Calculated properties

BaAlTe2F (space group P4/mmm) by PET-MAD-S 1.6 (machine-learned potential) => minimum optical phonon frequency ω_min at the Γ point (imaginary modes negative) -254.5 cm^-1
tetragonal CsRbBrI (space group P4/mmm), uniaxially strained by -2% along [100] by DFT-PBEsol => minimum optical phonon frequency ω_min at the Γ point (imaginary modes negative) 23.04 cm^-1, direction-averaged optical dielectric constant 2.748, polarization-averaged long-wavelength refractive index 1.658
HfTi2CrC4 (space group C2/m) by MACE-MPA-0 (machine-learned potential) => minimum optical phonon frequency ω_min at the Γ point (imaginary modes negative) 119.4 cm^-1
cubic NpAl3 (space group Pm-3m), uniaxially strained by +3% along [110] by hybrid DFT (HSE06) (remark: not the ground state; doubtful) => minimum optical phonon frequency ω_min at the Γ point (imaginary modes negative) 155.0 cm^-1
β-brass (CuZn) (space group Pm-3m), biaxially strained by +1.5% in the (111) plane, cell otherwise fixed by DFT-PBEsol => minimum optical phonon frequency ω_min at the Γ point (imaginary modes negative) 193.4 cm^-1
trigonal Hf3Ti3CN2 (space group P31m) by DFT-PBEsol => minimum optical phonon frequency ω_min at the Γ point (imaginary modes negative) 110.0 cm^-1
hexagonal MoPd7 (space group P-6m2) by SevenNet-l3i5 (machine-learned potential) => minimum optical phonon frequency ω_min at the Γ point (imaginary modes negative) 34.10 cm^-1
rhombohedral Mn2Fe3GaS8 (space group R-3m) by DFT-PBEsol => minimum optical phonon frequency ω_min at the Γ point (imaginary modes negative) 59.75 cm^-1
trigonal Mn3Co4Sn2 (space group P-3m1) by PET-OMat-S (machine-learned potential) => minimum optical phonon frequency ω_min at the Γ point (imaginary modes negative) 88.98 cm^-1
Zn4SiGeO8 (space group C2/m) by rigid-ion Morse (force field) => minimum optical phonon frequency ω_min at the Γ point (imaginary modes negative) 75.81 cm^-1
C7H10O5 (space group P21), at 2 GPa by r2SCAN+D3(BJ) => minimum optical phonon frequency ω_min at the Γ point (imaginary modes negative) 60.98 cm^-1
tetragonal KCdCl2Br (space group P4/mmm) by PET-OMAD-S+D3(BJ) (machine-learned potential) => minimum optical phonon frequency ω_min at the Γ point (imaginary modes negative) -48.54 cm^-1